formula	case	theory	remark	core-level Ti 2p3/2 binding energy (from the Fermi level, calibrated to one measured line) [eV]
bare (100) face of TiN	surface Ti atom (bonded to 5 N, and to Cl of the adsorbate; 0.1 Å above the adsorbate-free surface's top heavy atom) beside adsorbed atomic Cl, areal coverage of 0.86 per square nanometer	r2SCAN ΔSCF on r2SCAN+rVV10 geometries	its lab check passed, but had no case like this; its calibration, in a metal, may not carry over	455.25